DFT results

Task: estimate the r2SCAN meta-GGA result for the (010) facet of Hf₂CoSi₂ (C2/m, monoclinic) (7.7 Å film).
Answer: DOS within ~0.2 eV of EF 0.726 states/eV per atom

Task: estimate the r2SCAN+SOC result for Li substituting for Pd (site 3 of 4) in TiPd₉Al₂ (P4/mmm, tetragonal) (1 in 36).
Answer: DOS within ~0.4 eV of EF 0.524 states/eV per atom